Q: What does TPSS give for Co₃Ir (space group Cmmm)?
A: The density of states N(E) averaged over approximately E_F ± 0.2 eV is 1.285 states/eV per atom, the Fermi-surface average of v_F is 3.049 10⁵ m/s, the spin polarization ratio near the Fermi energy is -53.51 % and the largest atomic spin magnetic moment is 1.875 μ_B.

Task: estimate the DFT (PBEsol) result for PtCo₂Si₆ (space group P-3m1).
Answer: density of states N(E) averaged over approximately E_F ± 0.2 eV 0.253 states/eV per atom

Q: What does DFT (PBEsol) give for AgF (space group Fm-3m) (on the lattice of NaF) (remark: doubtful)?
A: The density of states N(E) averaged over approximately E_F ± 0.2 eV is 0.264 states/eV per atom.

Q: What does DFT (PBE) give for NiCo₄Rh (space group Cm)?
A: The density of states N(E) averaged over approximately E_F ± 0.2 eV is 1.011 states/eV per atom, the spin polarization ratio near the Fermi energy is -53.40 % and the largest atomic spin magnetic moment is 1.757 μ_B.

Q: What does WC give for RuCo (space group P4/nmm) (on the lattice of CoFe)?
A: The density of states N(E) averaged over approximately E_F ± 0.2 eV is 1.283 states/eV per atom and the Fermi-surface average of v_F is 3.972 10⁵ m/s.

Q: What does DFT (PBEsol) give for Zn₂VLa (space group P4/mmm) (remark: not the ground state; doubtful)?
A: The density of states N(E) averaged over approximately E_F ± 0.2 eV is 0.994 states/eV per atom.

Q: What does DFT (PBEsol) give for Ca2GaSb (space group Amm2)?
A: The density of states N(E) averaged over approximately E_F ± 0.2 eV is 0.655 states/eV per atom and the Fermi-surface average of v_F is 3.464 10⁵ m/s.

Task: estimate the rVV10 result for NbTaPdSe₆ (space group Cm) (+0.75% biaxial strain in the (001) plane).
Answer: density of states N(E) averaged over approximately E_F ± 0.2 eV 0.164 states/eV per atom, total energy per atom referenced to zero strain 0.799 meV per atom and mean in-plane stress (negative in compression) 0.720 GPa

Task: estimate the DFT (PBE) result for MoCr₄CAs₄ (space group P3m1).
Answer: density of states N(E) averaged over approximately E_F ± 0.2 eV 0.714 states/eV per atom

Task: estimate the r2SCAN meta-GGA result for ordered Mg₀.₅Cd₀.₅Ag (space group Fm-3m).
Answer: density of states N(E) averaged over approximately E_F ± 0.2 eV 0.254 states/eV per atom and Fermi-surface average of v_F 14.30 10⁵ m/s

Task: estimate the DFT (PBEsol) result for Al₂Cd₄AuIr (space group R3m).
Answer: density of states N(E) averaged over approximately E_F ± 0.2 eV 0.361 states/eV per atom

Task: estimate the SCAN result for ordered Hf₀.₅Zr₀.₅Se₂ (space group Cmmm) (at 4 GPa).
Answer: density of states N(E) averaged over approximately E_F ± 0.2 eV 0.046 states/eV per atom

Q: What does DFT (PBE) give for rutile NbO₂?
A: The density of states N(E) averaged over approximately E_F ± 0.2 eV is 0.489 states/eV per atom.

Q: What does DFT (PBE) give for SnAl₂PbO₆ (space group P4/mmm) (at 1.5 GPa) (remark: doubtful)?
A: The density of states N(E) averaged over approximately E_F ± 0.2 eV is 0.193 states/eV per atom.

Task: estimate the DFT-LDA result for ZrTa₂C₃ (space group I4/mmm) (on the lattice of Hf2ZrC3).
Answer: density of states N(E) averaged over approximately E_F ± 0.2 eV 0.324 states/eV per atom

Q: What does revPBE give for TiN?
A: The density of states N(E) averaged over approximately E_F ± 0.2 eV is 0.436 states/eV per atom, the Fermi-surface average of v_F is 6.871 10⁵ m/s, the Hill shear modulus is 182.4 GPa, the isotropic Young's modulus in the Voigt–Reuss–Hill (VRH) scheme is 445.8 GPa, the c11 is 555.0 GPa and the c12 is 123.0 GPa.
Experiment gives TiN (Fm-3m) a shear modulus of 176.2 GPa, a Young's modulus of 440 GPa, a C11 of 625 GPa (cubic) and a C12 of 165 GPa (cubic).